| Formula | Space group | Case | Functional | Average DOS within approximately ±0.2 eV of the Fermi level [states/eV per atom] |
|---|---|---|---|---|
| IrAl | P3m1 | biaxially strained by -2% in the (0001) plane | r2SCAN meta-GGA | 0.512 |